We ran HSE06 on the Co_Ni defect (5-fold site) in ScNi2Ge3 (Fmmm, no. 69) (1 out of 8) (remark: doubtful: it includes the strain energy of another functional's geometry) and found that its substitutional energy is 0.85 eV.